Calculated properties

Compound; Space group; Theory; Shortest Ti–Ti distance [angstrom]; NN Ti–Sn separation [angstrom]; NN Ti–Al separation [angstrom]
Ti₈AlSn₂; C2/m, monoclinic; r²SCAN; 2.76; 2.83; 2.85